First-principles data

crystal & system & functional & remark & result \\
\hline
isolated neutral Na–Y diatomic system & lowest electronic state found, interaction energy divided by the bare nuclear Coulomb repulsion & scalar-relativistic r2SCAN & not checked against measurements & interatomic screening function at 3 Å separation -0.000102 \\
isolated neutral P–Cs diatomic system & lowest electronic state found, interaction energy divided by the bare nuclear Coulomb repulsion & scalar-relativistic r2SCAN & not checked against measurements & interatomic screening function at 0.25 Å separation 0.181; interatomic screening function at 0.3 Å separation 0.145; interatomic screening function at 0.35 Å separation 0.115; interatomic screening function at 0.4 Å separation 0.0920; interatomic screening function at 0.45 Å separation 0.0752; interatomic screening function at 0.5 Å separation 0.0627 \\